Calculated properties

InGaZnO4 in the amorphous phase, O atom (neighbours Ga at 1.81 Å (which has 4 O), In at 2.12 Å (6 O), In at 2.32 Å (6 O)), melt-quench model no. 5, without defects, 1 eV smearing, energy calibration from the experimental ZnO peak position by r2SCAN with a full core hole (remark: not checked against measurements; a learned potential made the glass) -> peak cross-section of the O K-edge absorption (1st of 5 peaks) 0.91 Mb, peak cross-section of the O K-edge absorption (2nd of 5 peaks) 0.77 Mb, peak cross-section of the O K-edge absorption (3rd of 5 peaks) 0.90 Mb, peak cross-section of the O K-edge absorption (4th of 5 peaks) 0.42 Mb, peak cross-section of the O K-edge absorption (5th of 5 peaks) 0.44 Mb